DFT results

With RPBE, we obtain for Mg at the Σ9 (114)[1-10] symmetric tilt grain boundary in fcc Cu (one solute atom per 1.08 nm²) (remark: only its sign in r2SCAN was checked against measurements) a Rice-Wang change in work of separation per solute atom, solute at its most stable site on either fracture surface (negative if embrittling) of -0.09 eV.